DFT-r2SCAN gives an O atom (bonded to 2 Ga and 2 Zn; 2.59 Å from the defect) at an O vacancy (charge +2; the missing O was bonded to 2 Ga and 1 Zn; nearest metals Ga at 1.8 Å, Zn at 2.5 Å, Ga at 2.6 Å, Ga at 2.7 Å and Ga at 3.4 Å) in amorphous Ga-Zn oxide (Ga:Zn = 1:1) (remark: not checked against measurements; a learned potential made the glass; includes a lasting rearrangement of the glass; without the cell's charged background, about 0.2 eV higher per unit of positive charge; with the core hole its sign may differ) an initial-state O 1s binding-energy shift (relative to its element's mean in the defect-free film) of 0.79 eV and an initial-state O 1s binding-energy shift (relative to the same atom without the defect) of 0.38 eV.

DFT-r2SCAN gives an O atom (of a hydroxyl; neighbours Ga at 1.90 Å (which has 5 O), In at 2.08 Å (5 O); H at 0.966 Å; 0.97 Å from the defect) at interstitial H (charge +1; as a hydroxyl; nearest metals In at 2.5 Å, Ga at 2.5 Å, Ga at 2.7 Å, Ga at 3.1 Å and Ga at 3.1 Å) in amorphous indium gallium oxide with an atomic In:Ga ratio of 1:1 (remark: not checked against measurements; a learned potential made the glass; includes a lasting rearrangement of the glass; without the cell's charged background, about 0.2 eV higher per unit of positive charge; with the core hole its sign may differ) an initial-state O 1s binding-energy shift (relative to its element's mean in the defect-free film) of 0.90 eV and an initial-state O 1s binding-energy shift (relative to the same atom without the defect) of 0.71 eV.

DFT-r2SCAN predicts that an O atom (bonded to 4 In; 3.47 Å from the defect) at two interstitial H from a split H2 (charge 0; as one H on metal and a hydroxyl; the metals nearest to either H are In at 1.7 Å, In at 2.7 Å, In at 2.8 Å, In at 2.9 Å and In at 3.2 Å) in In2O3 in the amorphous state (remark: not checked against measurements; a learned potential made the glass; includes a lasting rearrangement of the glass; with the core hole its sign may differ) has an initial-state O 1s binding-energy shift (relative to its element's mean in the defect-free film) of 0.42 eV and an initial-state O 1s binding-energy shift (relative to the same atom without the defect) of 0.09 eV.

DFT-r2SCAN predicts that an O atom (bonded to 4 Zn; 2.92 Å from the defect) at interstitial H (charge -1; as a hydroxyl; nearest metals Zn at 2.4 Å, Zn at 2.4 Å, Zn at 2.7 Å, Zn at 2.7 Å and Zn at 3.0 Å) in amorphous In-Zn oxide (In:Zn = 1:5) (remark: not checked against measurements; a learned potential made the glass; it may ionize in a larger cell; metals trap two of the electrons, and in HSE06 such forms are almost never as stable as charge +1; includes a lasting rearrangement of the glass; without the cell's charged background, about 0.2 eV higher per unit of positive charge; with the core hole its sign may differ) has an initial-state O 1s binding-energy shift (relative to its element's mean in the defect-free film) of 0.03 eV and an initial-state O 1s binding-energy shift (relative to the same atom without the defect) of 0.04 eV.

DFT-r2SCAN predicts that an O atom (bonded to 3 Ga and 1 Zn; 3.43 Å from the defect) at interstitial H (charge +1; as a hydroxyl; nearest metals Ga at 2.3 Å, Zn at 2.4 Å, Zn at 2.8 Å, Ga at 3.0 Å and Ga at 3.3 Å) in amorphous gallium zinc oxide with an atomic Ga:Zn ratio of 5:1 (remark: not checked against measurements; a learned potential made the glass; without the cell's charged background, about 0.2 eV higher per unit of positive charge; with the core hole its sign may differ) has an initial-state O 1s binding-energy shift (relative to its element's mean in the defect-free film) of 0.33 eV and an initial-state O 1s binding-energy shift (relative to the same atom without the defect) of 0.07 eV.

DFT-r2SCAN gives an O atom (bonded to 4 Zn; 3.16 Å from the defect) at an O vacancy holding one H (charge -1; as H on metal; the missing O was bonded to 1 Ga and 2 Zn; nearest metals Ga at 1.8 Å, Zn at 1.9 Å, Zn at 2.5 Å, Ga at 2.9 Å and Zn at 3.4 Å) in amorphous InGaZnO_x (In/Ga/Zn molar ratio 1/3/6) (remark: not checked against measurements; a learned potential made the glass; it may ionize in a larger cell; metals trap two of the electrons, and in HSE06 such forms are almost never as stable as charge +1; without the cell's charged background, about 0.2 eV higher per unit of positive charge; with the core hole its sign may differ) an initial-state O 1s binding-energy shift (relative to its element's mean in the defect-free film) of 0.20 eV and an initial-state O 1s binding-energy shift (relative to the same atom without the defect) of 0.13 eV.

DFT-r2SCAN predicts that an O atom (bonded to 3 In and 1 Zn; 2.59 Å from the defect) at an O vacancy holding two H (charge 0; as two H on metals; the missing O was bonded to 2 In and 1 Zn; nearest metals Zn at 2.0 Å, In at 2.2 Å, In at 2.5 Å, Zn at 2.7 Å and In at 3.5 Å) in amorphous In-Zn oxide (In:Zn = 5:1) (remark: not checked against measurements; a learned potential made the glass; includes a lasting rearrangement of the glass; with the core hole its sign may differ) has an initial-state O 1s binding-energy shift (relative to its element's mean in the defect-free film) of 0.33 eV and an initial-state O 1s binding-energy shift (relative to the same atom without the defect) of 0.09 eV.

DFT-r2SCAN predicts that an O atom (bonded to 4 Zn; 3.04 Å from the defect) at an O vacancy with one H 3.0 Å away (charge -1; as H on metal; the missing O was bonded to 1 In and 3 Zn; the metals nearest to the vacant site are Zn at 1.4 Å, Zn at 1.5 Å, In at 2.1 Å, Zn at 2.5 Å and Zn at 3.2 Å) in amorphous In-Zn oxide (In:Zn = 1:3) (remark: not checked against measurements; a learned potential made the glass; it may ionize in a larger cell; metals trap two of the electrons, and in HSE06 such forms are almost never as stable as charge +1; without the cell's charged background, about 0.2 eV higher per unit of positive charge; with the core hole its sign may differ) has an initial-state O 1s binding-energy shift (relative to its element's mean in the defect-free film) of 0.23 eV and an initial-state O 1s binding-energy shift (relative to the same atom without the defect) of -0.26 eV.

DFT-r2SCAN predicts that an O atom (bonded to 3 In and 1 Zn; 3.88 Å from the defect) at an O vacancy holding two H (charge +2; as one H on metal and a hydroxyl; the missing O was bonded to 4 In; nearest metals In at 1.9 Å, In at 2.0 Å, In at 2.4 Å, In at 2.6 Å and In at 3.3 Å) in amorphous In-Zn oxide (In:Zn = 2:1) (remark: not checked against measurements; a learned potential made the glass; includes a lasting rearrangement of the glass; without the cell's charged background, about 0.2 eV higher per unit of positive charge; with the core hole its sign may differ) has an initial-state O 1s binding-energy shift (relative to its element's mean in the defect-free film) of -0.09 eV and an initial-state O 1s binding-energy shift (relative to the same atom without the defect) of -0.03 eV.

DFT-r2SCAN gives an O atom (bonded to 1 Ga and 2 Zn; 2.57 Å from the defect) at interstitial H (charge -1; as H on metal; nearest metals Zn at 1.6 Å, Zn at 1.6 Å, Zn at 2.8 Å, Zn at 2.9 Å and Zn at 3.2 Å) in amorphous gallium zinc oxide with an atomic Ga:Zn ratio of 1:5 (remark: not checked against measurements; a learned potential made the glass; usually not the lowest form at this charge; includes a lasting rearrangement of the glass; without the cell's charged background, about 0.2 eV higher per unit of positive charge; with the core hole its sign may differ) an initial-state O 1s binding-energy shift (relative to its element's mean in the defect-free film) of -0.31 eV and an initial-state O 1s binding-energy shift (relative to the same atom without the defect) of 0.06 eV.

DFT-r2SCAN gives an O atom (bonded to 1 In and 3 Zn; 3.33 Å from the defect) at an O vacancy (charge 0; the missing O was bonded to 3 In and 2 Zn; nearest metals Zn at 1.6 Å, In at 1.9 Å, In at 2.4 Å, Zn at 2.4 Å and In at 2.7 Å) in amorphous In-Zn oxide (In:Zn = 1:2) (remark: not checked against measurements; a learned potential made the glass; includes a lasting rearrangement of the glass; with the core hole its sign may differ) an initial-state O 1s binding-energy shift (relative to its element's mean in the defect-free film) of -0.18 eV and an initial-state O 1s binding-energy shift (relative to the same atom without the defect) of -0.26 eV.

DFT-r2SCAN gives an O atom (bonded to 1 In and 2 Zn; to 2 In and 2 Zn without the defect; 3.12 Å from the defect) at an O vacancy (charge +2; the missing O was bonded to 1 In and 2 Zn; nearest metals Zn at 2.1 Å, Zn at 2.1 Å, In at 2.5 Å, In at 3.4 Å and Zn at 3.5 Å) in amorphous indium zinc oxide with an atomic In:Zn ratio of 1:1 (remark: not checked against measurements; a learned potential made the glass; without the cell's charged background, about 0.2 eV higher per unit of positive charge; with the core hole its sign may differ) an initial-state O 1s binding-energy shift (relative to its element's mean in the defect-free film) of -0.11 eV and an initial-state O 1s binding-energy shift (relative to the same atom without the defect) of -0.17 eV.

DFT-r2SCAN predicts that an O atom (bonded to 3 Ga; 3.41 Å from the defect) at interstitial H (charge -1; as a hydroxyl; nearest metals Ga at 2.3 Å, Ga at 2.5 Å, Ga at 2.6 Å, Ga at 2.7 Å and Ga at 2.7 Å) in amorphous indium gallium oxide with an atomic In:Ga ratio of 1:5 (remark: not checked against measurements; a learned potential made the glass; metals trap two of the electrons, and in HSE06 such forms are almost never as stable as charge +1; includes a lasting rearrangement of the glass; without the cell's charged background, about 0.2 eV higher per unit of positive charge; with the core hole its sign may differ) has an initial-state O 1s binding-energy shift (relative to its element's mean in the defect-free film) of -0.35 eV and an initial-state O 1s binding-energy shift (relative to the same atom without the defect) of -0.28 eV.

DFT-r2SCAN gives an O atom (bonded to 2 Ga; to 3 Ga without the defect; 2.49 Å from the defect) at an O vacancy (charge +2; the missing O was bonded to 2 Ga; nearest metals Ga at 2.5 Å, Ga at 2.9 Å, Ga at 3.2 Å, Ga at 3.4 Å and Ga at 3.6 Å) in Ga2O3 in the amorphous state (remark: not checked against measurements; a learned potential made the glass; includes a lasting rearrangement of the glass; without the cell's charged background, about 0.2 eV higher per unit of positive charge; with the core hole its sign may differ) an initial-state O 1s binding-energy shift (relative to its element's mean in the defect-free film) of -1.05 eV and an initial-state O 1s binding-energy shift (relative to the same atom without the defect) of -0.72 eV.

DFT-r2SCAN gives an O atom (bonded to 4 In; 3.70 Å from the defect) at an O vacancy holding one H (charge +1; as H on metal; the missing O was bonded to 3 In and 1 Ga; nearest metals In at 2.1 Å, Ga at 2.2 Å, In at 2.2 Å, In at 2.5 Å and In at 3.4 Å) in amorphous In-Ga oxide (In:Ga = 3:1) (remark: not checked against measurements; a learned potential made the glass; without the cell's charged background, about 0.2 eV higher per unit of positive charge; with the core hole its sign may differ) an initial-state O 1s binding-energy shift (relative to its element's mean in the defect-free film) of -0.03 eV and an initial-state O 1s binding-energy shift (relative to the same atom without the defect) of 0.06 eV.

DFT-r2SCAN gives an O atom (bonded to 2 Ga and 1 Zn; 2.75 Å from the defect) at an O vacancy holding one H (charge +1; as H on metal; the missing O was bonded to 1 Ga and 2 Zn; nearest metals Ga at 1.7 Å, Zn at 2.0 Å, Zn at 2.1 Å, Ga at 3.0 Å and Zn at 3.4 Å) in amorphous gallium zinc oxide with an atomic Ga:Zn ratio of 1:2 (remark: not checked against measurements; a learned potential made the glass; without the cell's charged background, about 0.2 eV higher per unit of positive charge; with the core hole its sign may differ) an initial-state O 1s binding-energy shift (relative to its element's mean in the defect-free film) of 0.18 eV and an initial-state O 1s binding-energy shift (relative to the same atom without the defect) of 0.10 eV.

DFT-r2SCAN predicts that an O atom (bonded to 3 In and 1 Ga; 2.55 Å from the defect) at an O vacancy holding one H (charge -1; as H on metal; the missing O was bonded to 1 In, 2 Ga and 1 Zn; nearest metals Ga at 1.6 Å, Ga at 1.6 Å, Zn at 2.1 Å, In at 2.1 Å and In at 3.7 Å) in amorphous InGaZnO_x (In/Ga/Zn molar ratio 2/1/1) (remark: not checked against measurements; a learned potential made the glass; it may ionize in a larger cell; metals trap two of the electrons, and in HSE06 such forms are almost never as stable as charge +1; without the cell's charged background, about 0.2 eV higher per unit of positive charge; with the core hole its sign may differ) has an initial-state O 1s binding-energy shift (relative to its element's mean in the defect-free film) of 0.04 eV and an initial-state O 1s binding-energy shift (relative to the same atom without the defect) of 0.05 eV.

DFT-r2SCAN gives an O atom (bonded to 2 In and 1 Ga; 3.75 Å from the defect) at an O vacancy holding two H (charge 0; as two H on metals; the missing O was bonded to 2 In and 1 Ga; nearest metals Ga at 1.9 Å, In at 2.0 Å, In at 2.1 Å, In at 3.4 Å and In at 3.8 Å) in amorphous indium gallium oxide with an atomic In:Ga ratio of 2:1 (remark: not checked against measurements; a learned potential made the glass; the structure isn't a minimum in HSE06; includes a lasting rearrangement of the glass; with the core hole its sign may differ) an initial-state O 1s binding-energy shift (relative to its element's mean in the defect-free film) of -0.09 eV and an initial-state O 1s binding-energy shift (relative to the same atom without the defect) of -0.03 eV.

DFT-r2SCAN gives an O atom (bonded to 2 Ga and 1 Zn; 2.81 Å from the defect) at interstitial H (charge +1; as a hydroxyl; nearest metals Ga at 2.3 Å, Ga at 2.4 Å, Ga at 2.7 Å, Ga at 3.0 Å and Ga at 3.0 Å) in amorphous InGaZnO_x (In/Ga/Zn molar ratio 1/4/1) (remark: not checked against measurements; a learned potential made the glass; without the cell's charged background, about 0.2 eV higher per unit of positive charge; with the core hole its sign may differ) an initial-state O 1s binding-energy shift (relative to its element's mean in the defect-free film) of -0.16 eV and an initial-state O 1s binding-energy shift (relative to the same atom without the defect) of 0.16 eV.

DFT-r2SCAN predicts that an O atom (bonded to 2 In and 1 Ga; 3.35 Å from the defect) at an O vacancy with one H 3.1 Å away (charge -1; as H on metal; the missing O was bonded to 1 In, 2 Ga and 1 Zn; the metals nearest to the vacant site are Zn at 1.6 Å, In at 2.0 Å, Ga at 2.3 Å, In at 3.2 Å and Ga at 3.4 Å) in low-density non-crystalline InGaZnO4 (mass density 5.24 g/cm³) (remark: not checked against measurements; a learned potential made the glass; it may ionize in a larger cell; metals trap two of the electrons, and in HSE06 such forms are almost never as stable as charge +1; without the cell's charged background, about 0.2 eV higher per unit of positive charge; with the core hole its sign may differ) has an initial-state O 1s binding-energy shift (relative to its element's mean in the defect-free film) of 0.16 eV and an initial-state O 1s binding-energy shift (relative to the same atom without the defect) of -0.14 eV.

DFT-r2SCAN predicts that an O atom (bonded to 2 In and 2 Ga; to 3 In and 1 Ga without the defect; 2.98 Å from the defect) at an O vacancy with one H 2.9 Å away (charge -1; as H on metal; the missing O was bonded to 2 In and 2 Ga; the metals nearest to the vacant site are Zn at 0.9 Å, In at 2.2 Å, In at 2.4 Å, Ga at 2.6 Å and Zn at 3.4 Å) in amorphous InGaZnO_x (In/Ga/Zn molar ratio 2/3/1) (remark: not checked against measurements; a learned potential made the glass; metals trap two of the electrons, and in HSE06 such forms are almost never as stable as charge +1; without the cell's charged background, about 0.2 eV higher per unit of positive charge; with the core hole its sign may differ) has an initial-state O 1s binding-energy shift (relative to its element's mean in the defect-free film) of 0.05 eV and an initial-state O 1s binding-energy shift (relative to the same atom without the defect) of -0.22 eV.

DFT-r2SCAN predicts that an O atom (bonded to 2 In and 1 Ga; 2.96 Å from the defect) at interstitial H (charge -1; as a hydroxyl; nearest metals Ga at 2.4 Å, Ga at 2.4 Å, Ga at 2.5 Å, Ga at 2.7 Å and In at 2.9 Å) in amorphous indium gallium oxide with an atomic In:Ga ratio of 1:2 (remark: not checked against measurements; a learned potential made the glass; metals trap two of the electrons, and in HSE06 such forms are almost never as stable as charge +1; includes a lasting rearrangement of the glass; without the cell's charged background, about 0.2 eV higher per unit of positive charge; with the core hole its sign may differ) has an initial-state O 1s binding-energy shift (relative to its element's mean in the defect-free film) of -0.44 eV and an initial-state O 1s binding-energy shift (relative to the same atom without the defect) of -0.23 eV.

DFT-r2SCAN predicts that an O atom (bonded to 2 Ga and 1 Zn; 3.77 Å from the defect) at an O vacancy holding one H (charge -1; as H on metal; the missing O was bonded to 2 Ga and 1 Zn; nearest metals Ga at 1.6 Å, Zn at 1.8 Å, Ga at 3.1 Å, Zn at 3.4 Å and Ga at 3.5 Å) in amorphous Ga-Zn oxide (Ga:Zn = 2:1) (remark: not checked against measurements; a learned potential made the glass; metals trap two of the electrons; without the cell's charged background, about 0.2 eV higher per unit of positive charge; with the core hole its sign may differ) has an initial-state O 1s binding-energy shift (relative to its element's mean in the defect-free film) of 0.08 eV and an initial-state O 1s binding-energy shift (relative to the same atom without the defect) of -0.06 eV.

DFT-r2SCAN gives an O atom (bonded to 3 In; 2.49 Å from the defect) at interstitial H (charge +1; as a hydroxyl; nearest metals In at 2.6 Å, In at 2.7 Å, In at 2.7 Å, In at 3.0 Å and In at 3.1 Å) in amorphous InGaZnO_x (In/Ga/Zn molar ratio 4/1/1) (remark: not checked against measurements; a learned potential made the glass; without the cell's charged background, about 0.2 eV higher per unit of positive charge; with the core hole its sign may differ) an initial-state O 1s binding-energy shift (relative to its element's mean in the defect-free film) of -0.18 eV and an initial-state O 1s binding-energy shift (relative to the same atom without the defect) of 0.37 eV.